With r2SCAN+U, we obtain for WCo₂Sr₃O₉ [C2/m] a CB effective mass m_e* at 6° from the a* direction of 1.6 m₀, an effective electron mass at 6° to the c direction of 3.4 m₀ and an electron effective mass along [010] of 6.2 m₀. Calculations on RuTl₂Cl₂F₄ [P-1] with r2SCAN yield an electron effective mass at 5° from [011] of 8.9 m₀ and an electron effective mass at 6° from [110] of 42 m₀. With r2SCAN+rVV10, we obtain for PuAg₂SrCl₈ [P-1] an electron effective mass at 6° from [111] of 33 m₀. With r2SCAN+rVV10, we obtain for cesium monoantimonide [P2₁2₁2₁] an electron m* (∥ a) of 0.27 m₀, an electron effective mass along c of 0.65 m₀ and an electron effective mass along [010] of 1.1 m₀. With r2SCAN+rVV10, we obtain for KRhH2F8 [P-1] a conduction-band effective mass along the [1−10] axis of 50 m₀. Calculations on EuBa₃Br₄F₄ [P4mm] with r2SCAN+rVV10 yield an electron eff. mass (ab plane) of 0.42 m₀ and an electron effective mass along c of 1.3 m₀. Calculations on TiTl₂Cl₄F₂ [C2/m] with r2SCAN+rVV10 yield an electron effective mass along [010] of 1.4 m₀, an electron effective mass at 3° from the a axis of 3.4 m₀ and a m_e* (3° from c*) of 16 m₀. With r2SCAN+U, we obtain for Na3MoF7 [Cm] a CB effective mass m_e* at 3° from the a* direction of 6.0 m₀, an electron effective mass along [010] of 9.7 m₀ and an effective electron mass at 3° to the c direction of 22 m₀.